{"compound": "CdCl2", "space_group": "R-3m, No. 166", "system": "2D form, 3-layer slab", "method": "PBEsol+D3", "electron affinity [eV]": 3.91}
{"compound": "ZrO2", "space_group": "P4_2/nmc, No. 137", "system": "neutral Zr vacancy, 24-atom supercell", "method": "DFT-PBE", "theoretical largest eigenvalue gap in the neighborhood of the Fermi level [eV]": 3.126, "theoretical E_LUMO − E_HOMO [eV]": 0.255, "measured": "undoped ZrO2 (tetragonal, P42/nmc): band gap 5.8 eV"}